compound	system	method	remark	result
aqueous cleavage of the Si-O bond of Si(C3H7)(OH)2-OSiH3 (a cluster model of a low-k film or a silane's monolayer) by water (helped by H3PO4)	3 additional explicit water molecules, 1 M etchant, associative mechanism	r2SCAN-D4/SMD//B3LYP-D4	this method missed its lab check; the change with temperature is unreliable	decadic logarithm of the Eyring–Polanyi rate per bond in s⁻¹ at 80 °C with etchant at 1 mol dm⁻³ -1.7; decadic logarithm of the Eyring–Polanyi rate per bond in s⁻¹ at 160 °C with etchant at 1 mol dm⁻³ -0.9
amorphous HfO$_{2}$ with 6.7×10¹⁴ OH/cm²	reaction OH* + BuCCH → C6H9* + H2O (BuCCH = 1-hexyne), simulation cell cross-section 1.19 nm²	rev-vdW-DF2//r2SCAN+rVV10	not checked against measurements; one patch of a glass that a learned potential made	adsorbed-product state energy with respect to the isolated reactants -0.09 eV; net reaction energy with reactants and products at infinite separation 0.70 eV; desorption energy E$_{des}$ of the gas-phase product 0.80 eV
InGaZnO$_{4}$ with an amorphous structure	O atom (bonded to 1 In, 1 Ga and 2 Zn; to 1 In, 1 Ga and 1 Zn without the defect; 2.59 Å from the defect) at an O vacancy holding two H (charge 0; as two H on metals; the missing O was bonded to 2 Ga and 1 Zn; nearest metals Ga at 1.9 Å, Zn at 2.1 Å, Ga at 2.5 Å, Ga at 3.1 Å and Zn at 3.4 Å)	LAK on r2SCAN geometries	such values missed their lab check; a learned potential made the glass	nuclear quadrupole coupling constant C_Q of ¹⁷O 3.57 MHz
Heusler InAg$_{2}$Li	-	RPBE	not checked against measurements	electron-phonon coupling strength λ 0.474; transport EPC constant λ$_{tr}$ 0.463; ω$_{log}$ 6.61 meV